DFT results

## TiTaSi2 (space group Pmmm)
WC results
density of electronic states g(E) within roughly 0.2 eV on either side of the Fermi level: 0.526 states/eV per atom
avg. Fermi velocity v_F: 5.382 10⁵ m/s

## Pb3Si5 (space group P3m1), in the Pb3Ge5 lattice
LDA results
density of electronic states g(E) within roughly 0.2 eV on either side of the Fermi level: 0.320 states/eV per atom

## AgAl (space group R-3m), +1.2% biaxial strain in the (0001) plane
rSCAN results
density of electronic states g(E) within roughly 0.2 eV on either side of the Fermi level: 0.309 states/eV per atom
avg. Fermi velocity v_F: 10.72 10⁵ m/s

## FeCo3 (space group Cmmm), +1.5% uniaxial deformation along [001]
PBE results
density of electronic states g(E) within roughly 0.2 eV on either side of the Fermi level: 1.007 states/eV per atom
avg. Fermi velocity v_F: 3.081 10⁵ m/s
spin polarisation of the electronic states near the Fermi level: -68.04 %
largest atomic spin magnetic moment: 2.510 Bohr magnetons

## AuBiH4 (space group Cmmm), under 1.5 GPa
r2SCAN+D4 results
density of electronic states g(E) within roughly 0.2 eV on either side of the Fermi level: 0.241 states/eV per atom

## NbMo3 (space group Pm-3m)
PBE results
density of electronic states g(E) within roughly 0.2 eV on either side of the Fermi level: 1.586 states/eV per atom
avg. Fermi velocity v_F: 3.578 10⁵ m/s

## YVCoAu (space group Amm2), under 5 GPa
PBEsol results
density of electronic states g(E) within roughly 0.2 eV on either side of the Fermi level: 0.692 states/eV per atom
avg. Fermi velocity v_F: 2.269 10⁵ m/s

## Ni2In (space group P6_3/mmc), in the Cu2In lattice
PBE results
remark: doubtful
density of electronic states g(E) within roughly 0.2 eV on either side of the Fermi level: 0.786 states/eV per atom

## Ge2Ga2Te5 (space group P-3m1), biaxial ε_∥ = +1%, (0001) plane
LDA results
remark: doubtful
density of electronic states g(E) within roughly 0.2 eV on either side of the Fermi level: 0.355 states/eV per atom

## HfPd2Te4Se2 (space group P3m1), +0.8% biaxial strain in the (0001) plane
PBE+D3(BJ) results
density of electronic states g(E) within roughly 0.2 eV on either side of the Fermi level: 0.479 states/eV per atom
energy difference ΔE with respect to the unstrained lattice: 1.082 meV/atom
mean in-plane normal stress in the tension-positive convention: 0.885 GPa

## TiTaRe2 (space group Pmmm)
LAK results
density of electronic states g(E) within roughly 0.2 eV on either side of the Fermi level: 0.459 states/eV per atom
avg. Fermi velocity v_F: 6.173 10⁵ m/s

## BaSnS3 (space group P3m1)
PW91 results
remark: doubtful
density of electronic states g(E) within roughly 0.2 eV on either side of the Fermi level: 0.266 states/eV per atom

## HgZn2Se3 (space group Immm)
PBEsol results
density of electronic states g(E) within roughly 0.2 eV on either side of the Fermi level: 0.371 states/eV per atom

## LiAgFeTe2 (space group C2/m), at 3 GPa
PBEsol results
remark: not the ground state
density of electronic states g(E) within roughly 0.2 eV on either side of the Fermi level: 0.920 states/eV per atom
spin polarisation of the electronic states near the Fermi level: -67.25 %
largest atomic spin magnetic moment: 2.789 Bohr magnetons

## TiMoCo6 (space group P-6m2), biaxial ε_∥ = +2.4%, (0001) plane
r²SCAN results
density of electronic states g(E) within roughly 0.2 eV on either side of the Fermi level: 0.865 states/eV per atom
energy difference ΔE with respect to the unstrained lattice: 20.61 meV/atom
mean in-plane normal stress in the tension-positive convention: 11.64 GPa

## MnSnNP (space group P3m1), +1% uniaxial deformation along [1-100]
PBEsol results
density of electronic states g(E) within roughly 0.2 eV on either side of the Fermi level: 0.512 states/eV per atom
avg. Fermi velocity v_F: 3.069 10⁵ m/s
spin polarisation of the electronic states near the Fermi level: -26.66 %
largest atomic spin magnetic moment: 2.022 Bohr magnetons
energy difference ΔE with respect to the unstrained lattice: 0.462 meV/atom
uniaxial tensile stress (negative in compression): 0.944 GPa

## AgCu2In (space group F-43m), at 6 GPa
MS2 results
density of electronic states g(E) within roughly 0.2 eV on either side of the Fermi level: 0.256 states/eV per atom
avg. Fermi velocity v_F: 13.11 10⁵ m/s

## ordered Zr0.5Ti0.5N (space group P4/mmm), +0.5% uniaxial deformation along [001]
PBE results
density of electronic states g(E) within roughly 0.2 eV on either side of the Fermi level: 0.433 states/eV per atom
energy difference ΔE with respect to the unstrained lattice: 0.336 meV/atom
uniaxial tensile stress (negative in compression): 2.261 GPa

## W6Mo (space group R-3), biaxial ε_∥ = +3%, (0001) plane
PBE results
remark: doubtful
density of electronic states g(E) within roughly 0.2 eV on either side of the Fermi level: 0.459 states/eV per atom

## YInN2 (space group P4/mmm)
LDA results
remark: doubtful
density of electronic states g(E) within roughly 0.2 eV on either side of the Fermi level: 0.033 states/eV per atom

## MnFe2 (space group P-3m1), biaxial ε_∥ = -3%, (0001) plane
WC results
density of electronic states g(E) within roughly 0.2 eV on either side of the Fermi level: 1.163 states/eV per atom
spin polarisation of the electronic states near the Fermi level: 48.31 %
largest atomic spin magnetic moment: 2.032 Bohr magnetons

## Ni3Co3Sn2 (space group Pmm2)
PBEsol results
density of electronic states g(E) within roughly 0.2 eV on either side of the Fermi level: 1.331 states/eV per atom
spin polarisation of the electronic states near the Fermi level: -60.97 %
largest atomic spin magnetic moment: 1.211 Bohr magnetons

## Zr6NiZn (space group Pm-3)
LDA (VWN) results
density of electronic states g(E) within roughly 0.2 eV on either side of the Fermi level: 1.297 states/eV per atom

## InTe (space group P6_3/mmc)
PBEsol results
remark: doubtful
density of electronic states g(E) within roughly 0.2 eV on either side of the Fermi level: 0.549 states/eV per atom
avg. Fermi velocity v_F: 4.895 10⁵ m/s
total-energy difference E − E_I4/mcm: 84.10 meV/atom

## Sc4CN3 (space group Pm-3m)
PBE results
density of electronic states g(E) within roughly 0.2 eV on either side of the Fermi level: 0.241 states/eV per atom

## AgSr2CBr (space group P4/mmm)
r²SCAN results
density of electronic states g(E) within roughly 0.2 eV on either side of the Fermi level: 0.249 states/eV per atom

## Na4In2SbAs (space group P4/mmm)
PBEsol results
remark: doubtful
density of electronic states g(E) within roughly 0.2 eV on either side of the Fermi level: 0.480 states/eV per atom

## ordered TiSi0.5Sn0.5 (space group Pmmm)
r²SCAN results
density of electronic states g(E) within roughly 0.2 eV on either side of the Fermi level: 0.588 states/eV per atom

## CaPd2Si2 (space group I4/mmm)
PBEsol results
density of electronic states g(E) within roughly 0.2 eV on either side of the Fermi level: 0.514 states/eV per atom

## half-Heusler NbCoSb (space group F-43m)
rVV10 results
density of electronic states g(E) within roughly 0.2 eV on either side of the Fermi level: 1.526 states/eV per atom
avg. Fermi velocity v_F: 1.950 10⁵ m/s

## CdZrNSb (space group P3m1)
PBE results
remark: doubtful
density of electronic states g(E) within roughly 0.2 eV on either side of the Fermi level: 0.072 states/eV per atom

## Cr3AlB4 (space group Pmmm), -1.5% uniaxial deformation along [010]
PBE results
density of electronic states g(E) within roughly 0.2 eV on either side of the Fermi level: 0.465 states/eV per atom